formula  space group  case  method  net magnetic moment of the simulation cell (spin only) [μ_B]  largest local spin magnetic moment μ$_{spin}$ [μ_B]  magnitude of the largest atomic orbital magnetic moment [μ_B]
Li8PtO6  R-3  Mn substituting for Li (12-fold site), 6.25% Mn  PBEsol+SOC  3.997  3.455  0.015